compound & symmetry & functional & DOS near E_F (about ±0.2 eV) [states/eV per atom] \\
\hline
ZnPdV4 & P4/mmm & r2SCAN meta-GGA & 0.981 \\